r2SCAN on r2SCAN+rVV10 geometries predicts that a surface O atom (bonded to H and Si, and to Mo of the adsorbate; donating an H bond to O; 0.1 Å below the adsorbate-free surface's top heavy atom) beside the adsorbed product of the step O-MoCl4* + MeOH → O-MoCl3(OMe)* + HCl (earlier: MoCl5 binds at O-H and loses Cl as HCl) on (101) face of alpha-cristobalite SiO2 carrying 4.9 hydroxyls per square nanometre as single silanols (surface coverage 0.61 nm⁻²) (remark: the product may have lower forms) has a Bader charge of O (ground state) of -1.46 e and a Bader charge of O (with the core hole, counting its charge) of -0.92 e.

ωB97M-V//ωB97X-D3(BJ) predicts that gaseous Rh(OH) (name: hydroxorhodium) has a Rh 4d share of the orbital emptied by vertical ionization of 100 % and a root-mean-square radius of the orbital emptied by vertical ionization of 1.0 Å.

LAK on r2SCAN geometries predicts that an H atom (of a hydroxyl; nearest O at 0.971 and 2.22 Å; its O has Zn at 2.08 Å (which has 4 O), In at 2.24 Å (6 O), In at 2.24 Å (5 O)) at interstitial H (charge -1; as a hydroxyl; nearest metals Zn at 2.4 Å, Zn at 2.4 Å, In at 2.6 Å, In at 2.7 Å and In at 2.9 Å) in amorphous In-Ga-Zn-O (In:Ga:Zn = 3:1:2) (remark: such values missed their lab check, which had only other elements; a learned potential made the glass; the structure isn't a minimum in HSE06; it may ionize in a larger cell; metals trap two of the electrons, and in HSE06 such forms are almost never as stable as charge +1; includes a lasting rearrangement of the glass) has a quadrupole coupling C_Q of ²H of 0.282 MHz and a field-gradient asymmetry η of 0.04.

rev-vdW-DF2//r2SCAN+rVV10 gives the reaction H2(g) → H* + H* (dissociative adsorption) at two atoms of one trimer (bare As and bare As) on clean (111)B surface of GaAs with 2×2 reconstruction (1.66 nm² supercell) (remark: not checked against measurements) an adsorption energy before reaction (negative if bound) of -0.06 eV and a reaction energy (from the separated reactants to the product) of 0.27 eV.

r2SCAN + transition-state theory predicts that O-vacancy defect in an a-In-Zn-O film composition of In:Zn = 5:1 (atomic) (sample-averaged value) (remark: a learned potential made the glass; not checked against measurements) has a log10 of the defect's diffusivity in cm²/s (charge +2, at 100 °C) of -16.9, a log10 of the defect's diffusivity in cm²/s (charge +2, at 200 °C) of -13.6, a log10 of the defect's diffusivity in cm²/s (charge +2, at 300 °C) of -11.5 and a log10 of the defect's diffusivity in cm²/s (charge +2, at 400 °C) of -10.0.

rev-vdW-DF2 predicts that CH3CHCH* on Si-terminated TiSi2(021) (C49 phase, cell with a < c < b) (remark: this method missed its lab check) has a formation energy (against CH4(g) and H2(g)) of 1.93 eV.

DFT-r2SCAN predicts that O trapped at a vacancy of Pt in PtAl2 [Fm-3m] (O next to 3 Al) has a Bader charge of O of -1.77 e and a Bader volume of O of 16.5 Å³.

r2SCAN+rVV10//rev-vdW-DF2 predicts that the H*-assisted removal of one ligand from Ir(acac)2* as Hacac* to leave Ir(acac)* on Ir(211) (Hacac: acetylacetone (enol), acac: acetylacetonate) (remark: this method puts whole depositions too far uphill) has a reaction energy (each species adsorbed separately) of 0.22 eV.

LAK on r2SCAN geometries predicts that an O atom (neighbours Ga at 1.94 Å (which has 4 O), Zn at 1.99 Å (4 O), Zn at 2.00 Å (4 O), Zn at 2.10 Å (4 O); 2.54 Å from the defect) at interstitial H (charge 0; as H on metal; nearest metals Ga at 1.8 Å, Zn at 2.6 Å, Zn at 2.7 Å, Ga at 2.7 Å and In at 3.1 Å) in amorphous In-Ga-Zn-O (In:Ga:Zn = 5:1:6) (remark: a learned potential made the glass; this form is never the stable one in HSE06) has a net s spin on the atom (in its PAW sphere) of 0.004 electrons and a net p spin on the atom (in its PAW sphere) of 0.060 electrons.

LAK on r2SCAN geometries gives an O atom (bonded to 3 In and 1 Zn; 3.06 Å from the defect) at an O vacancy (charge 0; the missing O was bonded to 2 In and 1 Ga; nearest metals Ga at 1.6 Å, In at 1.9 Å, In at 2.6 Å, In at 3.5 Å and In at 3.7 Å) in amorphous In-Ga-Zn-O (In:Ga:Zn = 3:1:1) (remark: such values missed their lab check; a learned potential made the glass; it may ionize in a larger cell) a quadrupole coupling C_Q of ¹⁷O of 3.11 MHz.

RPBE gives C at the Σ75 (3 -4 0)/(2 -11 10) 52.2° asymmetric GB in CsCl-type NiAl (lowest arrangement found, 1.63 solute atoms per nm²) (remark: not checked against measurements; the solute changed the boundary's structure) a segregation energy from its most stable site in bulk NiAl (negative if bound) (mean per solute atom) of -1.66 eV.

ωB97M(2)//PBE0-D3(BJ) gives the gas-phase reaction ZnH(NMe2) → Zn + HNMe2 (remark: not checked against measurements) a reaction enthalpy at 298 K of 0.6 kJ/mol.

DFT-HSE06 predicts that Ge on Al's site next to a vacancy of Al in alpha-Al2O3 [R-3c] (charge +1, spin 3/2, about C3 symmetry, nucleus: O with 4 Al at 1.86 to 2.04 Å, 2.28 Å from the atom with the most spin, mean of 3 alike) (remark: a state with opposed spins is lower; the ground state is unsure) has a principal ¹⁷O hyperfine value (smallest in size) of -2.87 MHz, a principal ¹⁷O hyperfine value (middle in size) of -2.92 MHz, a principal ¹⁷O hyperfine value (largest in size) of -28.9 MHz and a core-polarization part of the isotropic ¹⁷O hyperfine coupling of 7.08 MHz.

ωB97M-V/C-PCM//B3LYP-D4 predicts that the aqueous cleavage of the Sn-O bond of Sn(OH)3-OGa(OH)2(H2O) (a cluster model of an oxide of In, Ga, Zn or Sn, such as IGZO or ITO) by HCl (route starting with metal binding of the new group, in 1 M pre-associated etchant with 3 extra explicit solvent waters) (remark: this method missed its lab check; includes the metal's uptake of water; the metal may hold too few waters; forms with a further bridge, which can be much lower, were left out) has a Gibbs energy of the product complex relative to the separated reactants (25 °C) of -85.0 kJ/mol.

r2SCAN+rVV10 gives polar orthorhombic (Pca21) Hf0.5Zr0.5O2 with Ba on 3.12% of the cation sites and compensating vacancies on 1.56% of the O sites ((001) film at -1% biaxial strain, one quasi-random Zr16Hf15BaO63 cell, single domain, axis 1 the long one and 3 along the polarization as counted from fluorite) a clamped-ion piezoelectric constant e33 of 0.61 C/m², an internal-strain part of the piezoelectric constant e33 of -1.87 C/m² and a clamped-ion elastic constant C33 of 430 GPa.

LAK on r2SCAN geometries gives As-doped 3C-SiC (F-43m, 4.5×10²⁰ cm⁻³, 0.926% of C sites substituted) (periodically doped with neutral impurities, r2SCAN cell parameters from before doping, excluding SOC) (remark: not checked against measurements) a Fermi level above the conduction band edge (undoped host with as many electrons in rigid bands) of 0.295 eV and a density of states at the Fermi level (undoped host with as many electrons in rigid bands) of 2.4e+21 per eV per cm³.

ωB97M-V//ωB97X-D3(BJ) gives gaseous Fe(CO)3(SMe2) (name: tricarbonyl(dimethyl sulfide)iron) a Fe 3d share of the extra electron's orbital in the relaxed anion of 54 %, a C 2p share of the extra electron's orbital in the relaxed anion of 21 %, a O 2p share of the extra electron's orbital in the relaxed anion of 9 %, a C 2s share of the extra electron's orbital in the relaxed anion of 5 %, a share of the extra electron's orbital in the relaxed anion that lies outside the free atoms' occupied shells of 7 % and a root-mean-square radius of the extra electron's orbital in the relaxed anion of 1.8 Å.

r2SCAN+rVV10 predicts that antipolar orthorhombic (Pbca) ZrO2 (clamped to the polar phase's (111) plane at -2% biaxial strain, in its own lowest orientation) (remark: not checked against measurements) has a calculated band gap of 4.40 eV.

PBEsol on r2SCAN+rVV10 geometries predicts that an MFM capacitor at V = 0 (film: Pca21 Hf0.5Zr0.5O2 (001), both electrodes: Ir (110)) (film thickness 8 cation planes, chemically ordered alloy, face-centered cubic iridium strained in-plane to match the film, atomically sharp interfaces, single-domain state, P measured from cubic fluorite) (remark: the same calculation in r2SCAN+rVV10 missed its lab check; includes any change in the interface's bonding) has a change in the electron barrier on polarization switching (pointing away from the electrode minus toward it) of -0.09 eV.

r2SCAN+rVV10 gives a freestanding (112)-oriented tetragonal HfO2 (P42/nmc) thin film with a thickness of 8 cation layers (planes indexed using lattice constants 3.6, 3.6, 5.2 Å, after adsorption of 2 H2O on each face of the 36 Å² cell) (remark: not checked against measurements; it may have no barrier to the lower form; only metastable) a mean bond length of H2O bound to 1 cation (at the surface) of 2.23 Å and a mean Bader charge of H2O bound to 1 cation (at the surface) of 0.03 e.

HISS predicts that the point defect Cd_Si in zincblende Si0.5Ge0.5 [F-43m, cubic] (ordered compound, not a random alloy, M_tot(q = 0) = 2 μB, M_tot(q = -1) = 1 μB) (remark: the spin is unsure; from an extrapolated curve; such barriers missed their lab check, and real ones can be far lower) has a classical capture barrier from the configuration-coordinate curves (electron capture at charge 0) of 0.81 eV.

DFT-HSE06 predicts that Al on Ti's site in a stack of amorphous HfO2 between TiN(001) electrodes (in the electrode's outer plane at interface 1, at a site bonded to 5 N + 1 O, 8.6×10¹³ per cm²) (remark: one site in one model; a hybrid's energy for a metal is a doubtful reference; not checked against measurements) has a formation energy at the electrode's Fermi level (against fcc Al and hcp Ti) of 1.53 eV.

r2SCAN+rVV10 gives an adatom of Br on free-standing monolayer 2H-MoS2 (remark: not checked against measurements) a binding energy of the free neutral atom to the sheet (positive if bound) of 0.72 eV.

transition-state theory on ωB97M(2)//ωB97M-V with Lindemann falloff gives the gas-phase reaction SiI(CH3)3 → Si(CH2)(CH3)2 + HI (remark: the same calculation in ωB97M-V missed its lab check on main-group rates; the saddle lies below the separated products) a log10 of the rate constant in s⁻¹ (300 °C, in 100 Pa of N2) of -13.2.